Calculated properties

We ran DFT-LDA on HfVSiGe (space group Pmm2, no. 25) and found that its volume is 15.4 Å^3/atom.

We ran GGA-PBEsol on HfZrCr<sub>2</sub>C<sub>2</sub>N<sub>2</sub> (space group P3m1, no. 156) (1 + 1 superlattice) (remark: not the ground state) and found that its volume is 10.6 Å^3/atom.

We ran GGA-PBEsol on CdMgZn2S4 (space group P3m1) and found that its volume is 21.4 Å^3/atom.

When In<sub>2</sub>Al<sub>2</sub>AsPSb<sub>2</sub> (space group Pmm2, no. 25) (2 + 2 superlattice) is calculated with GGA-PBE, the volume is 28.8 Å^3/atom.